First-principles data

According to AM05+U, HgZn3Se3Te in Pmm2 has a conduction-band effective mass of 0.06 m₀.
According to r2SCAN meta-GGA, ZnAl₂Te₄ in P4̄2m, no. 111 has a volume of 30.8 Å3/atom.
According to DFT (PBEsol), rhombohedral double perovskite Ba₂BiTaO₆ (+2% biaxial strain in the (10-10) plane) has an E_strain of 3.375 meV per atom and a mean in-plane normal stress in the tension-positive convention of 2.884 GPa.
At the HSE06 hybrid DFT level, ordered MgS₀.₂₅Se₀.₇₅ in Pm3̄m, no. 221 (-0.8% uniaxial strain along [110]) shows a theoretical E_gap of 2.77 eV.
At the r2SCAN meta-GGA level, CsKSeS in P3m1, no. 156 shows a conduction-band effective mass of 0.45 m₀.
At the DFT (PBEsol) level, NbVF₆ in I4/mmm, no. 139 (+0.5% uniaxial strain along [110]) shows a volume of 15.8 Å3/atom.
At the HSE06 hybrid DFT level, IrSbP in P2₁/c, no. 14 (+3% biaxial strain in the (001) plane) shows a theoretical E_gap of 1.28 eV.
According to MACE-MPA-0 (machine-learned potential), Gd2BiO2 in I4/mmm (-0.5% uniaxial strain along [001]) has a lowest ω_opt(Γ) (< 0 if imaginary) of 50.98 cm-1.
According to DFT (PBEsol), BeCa3O4 in I-42m has a static dielectric constant ε0 of 13.9.
According to r2SCAN+D3(BJ), HfCl₃Br in Pmn2₁, no. 31 (remark: without LO-TO splitting) has a highest optical phonon frequency at Γ of 392 cm-1.
According to DFT (PBEsol), Zr₃ScV₄Ge₄ in I4mm, no. 107 has a lowest ω_opt(Γ) (< 0 if imaginary) of 120.3 cm-1.
According to Tersoff (force field), zinc-blende Si₀.₅Ge₀.₅ (+3% shear strain between [001] and [110]) has an E_strain of 4.157 meV per atom and a shearing stress (τ) of 2.084 GPa.
At the DFT (PBEsol) level, HgAsOSe in C2, no. 5 shows a direction-averaged optical dielectric constant of 9.976 and a zero-frequency electronic refractive index (directional average) of 3.159.
At the DFT (PBEsol) level, Pd2Ag2Al in Fmmm shows an average DOS within approximately ±0.4 eV of the Fermi level of 0.275 states/eV per atom.
At the r2SCAN meta-GGA level, In₅AlAs₆ in P4̄m2, no. 115 (on the lattice of In5AlP6) shows a mean NN distance of 2.514 Å and a mean As-site bond distance (CN = 4) of 2.527 Å.
According to SevenNet-0 (machine-learned potential), InSb in Cmcm, no. 63 (remark: doubtful) has a lowest ω_opt(Γ) (< 0 if imaginary) of 12.09 cm-1.